First-principles data

Calculations on the neutral point defect V(Te) (site 5 of 6) in Cd₈SSeTe₆ [No. 8] (32 atoms per supercell, pure elements as reference) with mBEEF (remark: doubtful: it includes the strain energy of another functional's geometry) yield a formation energy E_f of 2.7 eV.
With DFT (PBEsol), we obtain for the neutral point defect V(Hf) in HfSn₂SiO₈ [No. 119] (48 atoms per supercell, pure elements as reference) a formation energy E_f of 17.1 eV.